Calculated properties

With r2SCAN, we obtain for Cs2Mo3O10 (C2/c) a bulk modulus of 21 GPa.

With r2SCAN, we obtain for LuMn26Co27 (Pm-3m) a bulk modulus of 196 GPa.

Calculations on Sc3TiN4 (Cmmm) with r2SCAN yield a bulk modulus of 234 GPa.

With r2SCAN+rVV10, we obtain for BaTa26W20As4 (P4/mmm) a bulk modulus of 188 GPa.